Computed values

amorphous indium-gallium oxide (3:1 In:Ga), In atom (bonded to 5 O; 2.63 Å from the defect) at an O vacancy with one H 3.6 Å away (charge -1; as H on metal; the missing O was bonded to 3 In and 1 Ga; the metals nearest to the vacant site are Ga at 1.3 Å, In at 1.7 Å, In at 2.6 Å, In at 2.6 Å and In at 3.7 Å) | r2SCAN (remark: not checked against measurements; a learned potential made the glass; metals trap two of the electrons, and in HSE06 such forms are almost never as stable as charge +1; without the cell's charged background, about 0.2 eV higher per unit of positive charge; with the core hole its sign may differ) | initial-state In 1s binding-energy shift (relative to its element's mean in the defect-free film): -0.07 eV | initial-state In 1s binding-energy shift (relative to the same atom without the defect): -0.54 eV
amorphous indium-zinc oxide (2:1 In:Zn), In atom (bonded to 5 O and 1 H; to 6 O without the defect; 2.26 Å from the defect) at an O vacancy holding two H (charge 0; as two H on metals; the missing O was bonded to 4 In; nearest metals In at 2.1 Å, In at 2.3 Å, In at 2.4 Å, In at 2.8 Å and Zn at 3.7 Å) | r2SCAN (remark: not checked against measurements; a learned potential made the glass; with the core hole its sign may differ) | initial-state In 1s binding-energy shift (relative to its element's mean in the defect-free film): 0.26 eV | initial-state In 1s binding-energy shift (relative to the same atom without the defect): 0.23 eV